Computed values

cubic CaHfF6; PBEsol; GH: 24.40 GPa; VRH-averaged elastic modulus E: 64.70 GPa; c11: 162.5 GPa; c12: 11.69 GPa; c44: 8.67 GPa
Zr3O2S (No. 194); PBEsol; compression modulus: 193 GPa
copper tin phosphide (CuSnP2) (No. 122); PET-MAD-S 1.6 (machine-learned potential); compression modulus: 76 GPa
ordered BeZnTe0.5Se1.5 (No. 6), -1% biaxial strain in the (100) plane; r2SCAN; elastic strain energy: 1.989 meV per atom; avg. in-plane stress (+ = tension): -1.528 GPa
CoAgSn4 intermetallic (No. 123); HSE03; density of states within about 0.2 eV of the Fermi energy: 0.485 states/eV per atom
ZnSnF6 (R-3); QSGW; calculated band-gap energy: 10.1 eV
ordered Cd0.5Zn0.5Te0.25S0.75 (No. 8); PBEsol; cell volume per atom: 24 Å³ per atom
tetragonal Mn3Ge; LDA (remark: not the ground state); density of states within about 0.2 eV of the Fermi energy: 1.147 states/eV per atom; mean Fermi velocity ⟨vF⟩: 2.172 10⁵ m/s; degree of spin polarisation around EF: 18.12 %; maximum site-projected spin moment: 1.152 Bohr magnetons [experiment: ordered moment 3.4 μB (D0_22, for Mn, 298 K, composition Mn3.4Ge, site I)]
Ta2AlC MAX phase (No. 194); PBEsol+SOC; density of states within about 0.2 eV of the Fermi energy: 0.369 states/eV per atom
CeZrPd2Sb2 (P-3m1); PBEsol (remark: not the ground state); cell volume per atom: 21 Å³ per atom
Ca4CoCuAg2N2 (No. 139); r2SCAN; formation enthalpy: -0.5 eV atom⁻¹
iridium platinum silicide (IrPtSi2) (No. 26); HSE06; density of states within about 0.2 eV of the Fermi energy: 0.105 states/eV per atom
AgRu7 intermetallic (No. 123); PBEsol; formation enthalpy: 0.2 eV atom⁻¹
In2NAs (No. 156), -1.5% biaxial strain in the (10-10) plane; PBEsol; calculated band-gap energy: 0.0 eV
ordered TiGa0.5Al1.5 (No. 65); PBEsol; formation enthalpy: -0.5 eV atom⁻¹
Sb4GaNAs4 (No. 82), on the lattice of In4GaNAs4; r2SCAN; calculated band-gap energy: 0.0 eV